{"formula": "CaY2Te3", "case": "(010)-oriented film, thickness t ≈ 9 Å", "xc": "HSE06", "near-Fermi-level density of states (DOS, window half-width ≈ 0.2 eV) [states/eV per atom]": 0.354}
{"formula": "ScHfN(11-20) slab", "sg": "P3m1, #156", "case": "4.8 Å thick film", "xc": "r²SCAN+SOC", "near-Fermi-level density of states (DOS, window half-width ≈ 0.2 eV) [states/eV per atom]": 0.981}
{"formula": "Fe5Rh", "sg": "C2/m", "case": "(100) surface, 4.3 Å film", "xc": "HSE06", "near-Fermi-level density of states (DOS, window half-width ≈ 0.2 eV) [states/eV per atom]": 0.180, "near-E_F spin polarization [%]": 44.84, "maximum spin magnetic moment on a single atom [Bohr magnetons]": 3.416}
{"formula": "Nb4B2SnAs(11-20) slab", "sg": "P-6m2, #187", "case": "8.3 Å thick film", "xc": "r²SCAN", "near-Fermi-level density of states (DOS, window half-width ≈ 0.2 eV) [states/eV per atom]": 0.528}
{"formula": "RhZnSn", "sg": "F-43m, #216", "xc": "LDA", "near-Fermi-level density of states (DOS, window half-width ≈ 0.2 eV) [states/eV per atom]": 0.508, "average v_F [10⁵ m/s]": 8.249}
{"formula": "Fe2PdNi2", "sg": "P4/mbm, #127", "xc": "PBEsol+SOC", "near-Fermi-level density of states (DOS, window half-width ≈ 0.2 eV) [states/eV per atom]": 0.733, "maximum spin magnetic moment on a single atom [Bohr magnetons]": 2.792, "largest orbital moment magnitude on any atom [Bohr magnetons]": 0.056}
{"formula": "Y3NiSn5(10-10) slab", "sg": "P-62m, #189", "case": "13.3 Å thick film", "xc": "SG4", "near-Fermi-level density of states (DOS, window half-width ≈ 0.2 eV) [states/eV per atom]": 0.535}
{"formula": "PdCu3", "sg": "I4/mmm", "xc": "GGA-PBEsol", "near-Fermi-level density of states (DOS, window half-width ≈ 0.2 eV) [states/eV per atom]": 0.336, "average v_F [10⁵ m/s]": 7.784}
{"formula": "VTlF2(11-20) slab", "sg": "R-3m, #166", "case": "4.9 Å thick film", "xc": "GGA-PBEsol", "near-Fermi-level density of states (DOS, window half-width ≈ 0.2 eV) [states/eV per atom]": 0.728, "near-E_F spin polarization [%]": 56.49, "maximum spin magnetic moment on a single atom [Bohr magnetons]": 2.302}
{"formula": "Nb4W2Mo3(11-20) slab", "sg": "P-3m1, #164", "case": "4.5 Å thick film", "xc": "HSE06", "near-Fermi-level density of states (DOS, window half-width ≈ 0.2 eV) [states/eV per atom]": 1.107}
{"formula": "ScInAl(11-20) slab", "sg": "P-6m2, #187", "case": "7.0 Å thick film", "xc": "HSE06", "remark": "doubtful", "near-Fermi-level density of states (DOS, window half-width ≈ 0.2 eV) [states/eV per atom]": 0.531}
{"formula": "Cr8Rh(101) slab", "sg": "I4/mmm, #139", "case": "8.1 Å thick film", "xc": "r²SCAN+rVV10", "near-Fermi-level density of states (DOS, window half-width ≈ 0.2 eV) [states/eV per atom]": 1.020}
{"formula": "Sc3RhNi2Sn3", "case": "(10-10)-oriented film, ~13 Å thick, indexed on the ordered crystal's axes, outermost Sc replaced by Hf", "xc": "r²SCAN", "near-Fermi-level density of states (DOS, window half-width ≈ 0.2 eV) [states/eV per atom]": 0.592}
{"formula": "TiCu2", "case": "(10-10) film, about 7 Å thick, with Ag for the outermost Cu", "xc": "HSE06", "near-Fermi-level density of states (DOS, window half-width ≈ 0.2 eV) [states/eV per atom]": 0.787}
{"formula": "ZrTi2V2N5(110) slab", "sg": "I4/mmm, #139", "case": "4.2 Å thick film", "xc": "r²SCAN+rVV10", "near-Fermi-level density of states (DOS, window half-width ≈ 0.2 eV) [states/eV per atom]": 0.732}
{"formula": "Nb5In(101) slab", "sg": "P4/mmm, #123", "case": "9.6 Å thick film", "xc": "r²SCAN", "near-Fermi-level density of states (DOS, window half-width ≈ 0.2 eV) [states/eV per atom]": 0.754}